Ba8IrAg2 (C2/m) by r²SCAN+rVV10 → DOS(E_F) (with SOC) 0.69 per eV per atom
CaCu5-type ThIr5 by DFT (r2SCAN) → DOS(E_F) (with SOC) 1.12 per eV per atom